| Compound | Symmetry | Method | Remark | Result |
|---|---|---|---|---|
| tetragonal KLaRu2O6 | P4/mmm, tetragonal | DFT (PBE) | doubtful | net magnetic moment 0.1 μB/atom |
| Sc2InGaS6 | R3 | DFT (PBEsol) | without LO-TO splitting | highest zone-center phonon frequency 342 cm-1 |